The reaction H2O(g) → O(surface) + H2(g) on initially bare 4H-SiC(11-20), after adsorbing 29.8 O per nm² (1.07 nm² cell) was studied in rev-vdW-DF2//r²SCAN+rVV10 (remark: r2SCAN+rVV10 missed its lab check on metals; a rebuilt layer, which a real surface needn't reach), where its mean ΔE_rxn from zero up to this coverage equals -0.96 eV.

Within r²SCAN on HSE06 geometries, copper in an interstitial position next to an yttrium substitutional on hafnium (Cuᵢ–Y_Hf) in monoclinic hafnium dioxide [#14] (defect charge +1, electron spin 1/2, point symmetry ~C1) is found to have a N↑ − N↓ summed over all Cu atoms of 0.56 electrons, a N↑ − N↓ summed over all Hf atoms of -0.01 electrons, a N↑ − N↓ summed over all O atoms of 0.45 electrons and a N↑ − N↓ summed over all Y atoms of 0.00 electrons.

Within r²SCAN on HSE06 geometries, C on O's site next to Ga on Al's site in alpha-Al2O3 [R-3c] (charge -1, spin 1/2, about C1 symmetry, nucleus: Al with 5 O at 1.85 to 2.10 Å and 1 C at 1.98 Å, 1.98 Å from the atom with the most spin) is found to have an e²qQ/h of ²⁷Al of -10.9 MHz and a net spin within the atom's Voronoi cell of 0.024 electrons.

Within r²SCAN+rVV10, the band of the antisymmetric C-H stretch of CH3 bonded to C (4 modes per cell) at the reacting site after the step ZnEt* → Zn* + Et* (earlier: ZnEt2 dissociates at its bond to Et) on clean Ru(0001) (cell area 1.0 nm²) (remark: such values missed their lab check in r2SCAN+rVV10; the product may have lower forms) is found to have a harmonic band position averaged over modes with intensities as weights of 3063 cm⁻¹, a ν_anh (Morse estimate) of 2928 cm⁻¹ and a harmonic wavenumber after deuteration (H → D) of 2266 cm⁻¹.

Within HSE06, F on O's site next to Zn on Ga's site in β-Ga2O3 [C2/m] (charge +1, spin 1/2, on the Ga site with 4 O at a mean 1.84 Å and the O site with 3 Ga at a mean 1.91 Å, about C1 symmetry, nucleus: F with 1 Zn at 2.02 Å and 2 Ga at 2.07 to 2.10 Å, part of the defect, 3.1 Å from the atom with the most spin) (remark: in a test radical the isotropic part was over 25% off the all-electron value) is found to have a ¹⁹F principal hyperfine coupling constant (smallest in magnitude) of 2.64 MHz, a middle-magnitude ¹⁹F HFC tensor principal component of -7.32 MHz, a ¹⁹F hyperfine A-tensor eigenvalue with the largest absolute value of -7.82 MHz and a core-polarization contribution to the isotropic ¹⁹F hyperfine constant of -1.21 MHz.

Within optB88-vdW//rev-vdW-DF2, SiHI2 adsorbed on Si-terminated IrSi(011) (axes b < a < c) precovered with 5.1 F per nm² (1.57 nm² cell) (remark: the same calculation in rev-vdW-DF2 missed its lab check on clean surfaces) is found to have an E_f [HI(g)/SiH₄(g)/H₂(g) reference] of -3.31 eV.

a dangling bond on a Ge atom back-bonded to two Ge and one Si, near the interface between SiO₂ and unstrained Si₀.₂₅Ge₀.₇₅(001) (0.5 Å into the Si0.25Ge0.75 from interface 2, total charge 0, reaction: Ge• + NH3 → Ge-NH2 + H) was studied in HSE06 (remark: one path at one site in one model; the bonds that change differ from those named; the released atom ends up bonded, not free; an end point may not be fully relaxed; the reactants have a lower arrangement; not checked against measurements), where its relative energy of the initial state (zero: separated neutral dangling bond and NH₃ gas molecule) equals 0.05 eV.

O vacancy near the amorphous La₂O₃/amorphous SiO₂ interface (a-SiO₂ side of interface 1, d = 1.6 Å) was studied in HISS (remark: one site in one model; the defect moves or rebonds away from this site; the same calculation in HSE06 missed its lab check), where its thermodynamic transition level ε(+2/0) relative to the valence band maximum of amorphous La₂O₃ equals 3.03 eV.

An O atom (bonded to 2 In and 2 Ga; 2.99 Å from the defect) at interstitial H (charge +1; as a hydroxyl; nearest metals Ga at 2.5 Å, In at 2.7 Å, In at 2.7 Å, Ga at 2.8 Å and In at 3.1 Å) in amorphous InGaO_x (In/Ga = 1/1) was studied in HSE06 on r²SCAN geometries (remark: such values missed their lab check; a learned potential made the glass; the sign means little, as η is near 1), where its ¹⁷O quadrupolar coupling constant C_Q equals 2.66 MHz.

Within r²SCAN, an H atom (neighbours Zn at 1.65 Å (which has 3 O), In at 1.83 Å (4 O); nearest O at 2.35 and 2.53 Å) at an O vacancy holding two H (charge 0; as two H on metals; the missing O was bonded to 2 In and 2 Zn; nearest metals Zn at 2.1 Å, Zn at 2.1 Å, In at 2.2 Å, In at 2.8 Å and Zn at 3.2 Å) in amorphous InZnO_x (In/Zn = 1/5) (remark: such values missed their lab check, which had only other elements; a learned potential made the glass) is found to have a ²H quadrupole coupling constant C_Q of 0.070 MHz and a ηQ of 0.39.

Phosphorus on the gallium site (P_Ga) in gallium(III) phosphide (total magnetic moment 0 μB for q = 0 and 1 μB for q = -1) was studied in r²SCAN (remark: such energies were too low in their lab check), where its vertical absorption energy for exciting an electron from the defect at charge -1 to the conduction band equals 0.52 eV and its photon energy of vertical emission on hole capture at charge -1, if radiative equals 1.32 eV.

Ge on Al's site next to Zr on Al's site in wurtzite AlN [P63mc] (in its lowest form at each charge) was studied in HSE06 (remark: not checked against measurements), where its ΔE^f (q = 0, hydrostatic, ΔV/V0 = -1.5%) equals 299 meV, its ΔE^f (q = 0, hydrostatic, ΔV/V0 = +1.5%) equals -293 meV, its E_form(ε_biax = -2%) − E_form(ε_biax = 0), (001) plane, q = 0 equals 493 meV, its E_form(ε_biax = +2%) − E_form(ε_biax = 0), (001) plane, q = 0 equals -518 meV, its strain-induced shift in formation energy for the lowest-energy defect orientation, uniaxial stress along [100], -1% strain, q = 0 equals 78 meV and its strain-induced shift in formation energy for the lowest-energy defect orientation, uniaxial stress along [100], +1% strain, q = 0 equals -107 meV.

a Ga vacancy near the GaN(1-100)/SiO₂ interface (depth 1.5 Å in GaN from interface 2, 4 N nearest neighbours) was studied in HSE06 (remark: one site in one model; the defect moves or rebonds away from this site; this method missed its lab check; includes rebonding), where its Franck–Condon (vertical) charge transition level, +1 → 0, above the GaN valence band edge equals 3.36 eV, its ionic relaxation energy in charge state 0 after a vertical transition from charge state +1 equals 2.46 eV, its Franck–Condon (vertical) charge transition level, 0 → +1, above the GaN valence band edge equals -0.06 eV, its ionic relaxation energy in charge state +1 after a vertical transition from charge state 0 equals 0.95 eV and its mass-weighted atomic displacement on charge capture or emission, ΔQ (+1/0) equals 11.8 amu^½ Å.

The recoil ejection of TiCl from the surface of initially adsorbate-free TiN(100) slab with Cl added at an areal density of 8.4 nm⁻² (TiCl launched as a whole with 10.87 eV along the outward normal, its Ti having 5 bonds to surface N and lying 2.21 Å below the outermost atom, 0.71 nm² surface cell, T = 0 K, single trajectory) was studied in r²SCAN molecular dynamics, where its vertical displacement of TiCl at 89.16 fs equals 3.57 Å, its vertical displacement of TiCl at 105.13 fs equals 4.08 Å, its vertical displacement of TiCl at 121.13 fs equals 4.53 Å, its vertical displacement of TiCl at 140.78 fs equals 5.00 Å, its vertical displacement of TiCl at 166.04 fs equals 5.51 Å and its vertical displacement of TiCl at 194.11 fs equals 6.01 Å.

Within r²SCAN-D4/SMD//B3LYP-D4 with no outer waters, [Hf(OH)₄(H₂O)₂](aq) + C₆H₉N₃O₂ ⇌ [Hf(C₆H₈N₃O₂)(OH)₃(H₂O)](aq) + 2 H₂O (ligand, in any protonation state: L-histidinate) (remark: not checked against measurements, and ωB97M-V/SMD's mean absolute error on binding constants is 9.3 log units) is found to have a common logarithm of the reaction equilibrium constant at 25 °C of 5.7.

gaseous Gd(C5H4SiMe3)3 (C5H4SiMe3 has SMILES C[Si](C)(C)c1cc[cH-]c1) (from the crystal with space group Pbca, 8 formula units per primitive cell) was studied in rev-vdW-DF2, where its dipole moment μ equals 0.51 D and its ⟨Gd–C⟩ equals 2.712 Å.

Within transition-state theory with Eckart tunneling on ωB97M-V//ωB97X-D3(BJ), the gas-phase ligand exchange SiH(N(CH3)2)3 + Zn(C2H5)2 → SiH(CH2CH3)(N(CH3)2)2 + Zn(N(CH3)2)(C2H5) (remark: not checked against measurements) is found to have a log10(k∞/cm³ molecule⁻¹ s⁻¹) at 100 °C of -29.7, a log10(k∞/cm³ molecule⁻¹ s⁻¹) at 200 °C of -27.1, a log10(k∞/cm³ molecule⁻¹ s⁻¹) at 300 °C of -25.3 and a log10(k∞/cm³ molecule⁻¹ s⁻¹) at 400 °C of -24.0.

Within GGA-PBEsol, the band of the Ge-P stretch of PH2 bonded to Ge (one mode per cell) at the reacting site after the step PH3(g) → PH2* + H* (at the two atoms of one dimer (bare Ge and bare Ge)) on clean Ge(001)-(2×1) surface (cell area 2.6 nm²) (remark: not checked against measurements; the product may have lower forms; rough, from few k-points) is found to have an infrared intensity per cell, sum of the two in-plane polarizations of 2.8 km/mol.

Within optB86b-vdW on r²SCAN geometries, a potassium substitutional on tungsten (K_W) in hexagonal tungsten monocarbide [#187] (chemical-potential range limited by precipitation of the pure elements or by vacancies forming spontaneously, without other compounds as competing phases) (remark: not checked against measurements; may not be converged with the cell's size) is found to have a heat of solution of bulk potassium at the W-rich limit of 10.66 eV and a heat of solution of bulk potassium at the C-rich limit of 10.17 eV.

Within r²SCAN on HSE06 geometries, a tin substitutional on arsenic (Sn_As) in gallium(III) arsenide (charge 0, spin 1/2, about C1 symmetry, nucleus: Ga with 3 As at 2.43 to 2.45 Å and 1 Sn at 2.65 Å, 2.65 Å from the atom with the most spin) (remark: probably depends on the cell's size; sensitive to the k-mesh) is found to have a net spin within the atom's Voronoi cell of 0.118 electrons.

Within one-shot HSE06 on r²SCAN+rVV10 orbitals and geometries, a free-standing (101) film of 6 cation layers cut from anatase (I41/amd) TiO2 (2×1 cell, bare, doped with 1 Zr for Ti per 39 Å² cell, dopants in the second cation layer) (remark: the same calculation in r2SCAN+rVV10 missed its lab check) is found to have a segregation energy from the film's middle (negative if favorable) of -0.054 eV per Zr.

One impact of a neutral 25 eV Ar atom on clean Cu(100) (arriving at 90° to the surface plane, directed at a point 0.1 Å from the highest copper atom, line of approach 0.10 Å from top Cu and 1.69 Å from Cu 1.8 Å down from the top, target at 0 K) was studied in r²SCAN molecular dynamics (remark: not checked against measurements; one trajectory, not a mean), where its number of bonds of the slab remaining broken among retained atoms, after relaxation equals 10 and its new-bond count of the slab between retained atoms, after relaxing equals 10.

Within rev-vdW-DF2, Zn on Sn's site beside a vacancy of S in free-standing monolayer 1T-SnS2 is found to have a stable charge state at midgap Fermi level of 0.00 e.

Within r²SCAN + T-matrix, B on Mg's site in MgO [Fm-3m] (neutral, 1 unpaired electron, B relaxed off the site) (remark: not checked against measurements; leaves out scattering by the defect's spin or reorientation) is found to have a lowest frequency of resonant phonon scattering, identified from phase shifts, sharp or broad of 6.8 THz.

Within r²SCAN on r²SCAN+rVV10 geometries, a free-standing Hf₀.₅Zr₀.₅O₂ slab (parent phase: tetragonal P42/nmc, orientation: (101), cation layers: 6) (indices on the 3.6×3.6×5.2 Å cell, Hf/Zr in alternate planes, no passivation, 1 Mg_Hf and 1 V_O per 45 Å² supercell, dopants directly beneath the surface cation layer) (remark: not checked against measurements; the doped film is only metastable) is found to have a Mg dopant solution energy vs. rock-salt MgO taken in and monoclinic HfO₂ expelled of 0.010 eV per Mg and a change in E_vac(dopant side) − E_vac(far side) due to doping of -0.99 eV.

V_O near the SiO₂/polar-face 4H-SiC interface (model 3) (1.9 Å into the amorphous SiO2 from interface 1, the Si face, (0001), of 4H-SiC against SiO2, total charge 0, reaction: Si-Si + H2 → Si-H + H-Si) was studied in HISS (remark: one path at one site in one model; the reactants have a lower arrangement; not checked against measurements), where its forward reaction barrier equals 1.92 eV and its energy difference between final and initial states, E_f − Ei equals -1.02 eV.

Within HSE06 on r²SCAN geometries, an O atom (bonded to 1 Ga and 3 Zn; 2.48 Å from the defect) at an O vacancy with one H 3.9 Å away (charge -1; as H on metal; the missing O was bonded to 1 In and 2 Ga; the metals nearest to the vacant site are In at 1.4 Å, Ga at 1.7 Å, Zn at 2.2 Å, Ga at 2.8 Å and Zn at 3.6 Å) in a-InGaZnO (In:Ga:Zn = 1:2:1) (remark: such values missed their lab check; a learned potential made the glass; metals trap two of the electrons, and in HSE06 such forms are almost never as stable as charge +1; the sign means little, as η is near 1) is found to have a ¹⁷O quadrupolar coupling constant C_Q of 2.44 MHz.

a single Ru adatom at a square-microfacet (A-type) step on the Au(111) surface was studied in GGA-PBEsol (remark: the adatom is metastable, as it's lower once it enters or rearranges the surface), where its ΔE(terrace → step foot) equals -1.220 eV.

Within r²SCAN+rVV10, the band of the Si-O stretch of O bonded to Hf and Si (mixed with the O-C stretch of CH3 bonded to O; one mode per cell) at the reacting site after the step O-H* + Hf(OMe)4 → O-Hf(OMe)3* + MeOH on SiO₂(101) (α-cristobalite, 4.9 single silanols/nm²) (cell area 1.6 nm²) (remark: the product may have lower forms) is found to have a bond length averaged over the stretching bonds of 1.603 Å, a Cartesian interatomic force constant along the bond of 27.4 eV/Å² and a contrib. of named motion to band of 46 %.

An N dangling bond (backed by two Si and one Ga) (charge 0; spin moment 1 μB; 1.3 Å into the amorphous Si3N4 from the interface at the Ga face (0001) of GaN; nearest its centre are N at 0.0 Å, Si at 1.7 Å and Si at 1.8 Å) in a stack of Si₃N₄/GaN structure with polar interfaces was studied in PBEsol on HSE06 geometries (remark: atoms' shifts narrowly missed their lab check; one small model of the interface; the carrier is trapped on other atoms nearby), where its defect-induced initial-state N 1s core-level shift for one atom 0.0 Å from the defect center equals -1.36 eV, its defect-induced initial-state Si 2p core-level shift for one atom 1.7 Å from the defect center equals -0.53 eV, its defect-induced initial-state Si 2p core-level shift for one atom 1.8 Å from the defect center equals -0.83 eV, its defect-induced initial-state Ga 2p core-level shift for one atom 2.0 Å from the defect center equals -0.48 eV, its defect-induced initial-state N 1s core-level shift for one atom 2.6 Å from the defect center equals 0.31 eV and its defect-induced initial-state N 1s core-level shift for one atom 2.8 Å from the defect center equals 0.28 eV.

a single molybdenum adatom on Al(111) whose surface layer is a quarter Ta was studied in transition-state theory on PBEsol with r²SCAN+rVV10's prefactor (remark: not checked against measurements; the added element's arrangement is assumed), where its hopping rate per path in the easiest direction at 25 °C equals 2.6e-06 s⁻¹, its hopping rate per path in the easiest direction at 100 °C equals 0.014 s⁻¹, its hopping rate per path in the easiest direction at 250 °C equals 250 s⁻¹ and its hopping rate per path in the easiest direction at 400 °C equals 58000 s⁻¹.

Within collision-limit rate theory on PBE0-D3(BJ)//ωB97X-D3(BJ), the gas-phase conversion of HfH₂F₂ to HfH₃F via protonolysis by H₂ with release of HF (remark: the same calculation in ωB97M-V missed its lab check on rates; no saddle was found, and the real rate may be far lower) is found to have a common logarithm of an upper bound on the second-order rate coefficient in cm³ molecule⁻¹ s⁻¹ at 100 °C in the infinite-pressure limit of -40.1, a common logarithm of an upper bound on the second-order rate coefficient in cm³ molecule⁻¹ s⁻¹ at 200 °C in the infinite-pressure limit of -33.3, a common logarithm of an upper bound on the second-order rate coefficient in cm³ molecule⁻¹ s⁻¹ at 300 °C in the infinite-pressure limit of -29.0 and a common logarithm of an upper bound on the second-order rate coefficient in cm³ molecule⁻¹ s⁻¹ at 400 °C in the infinite-pressure limit of -25.9.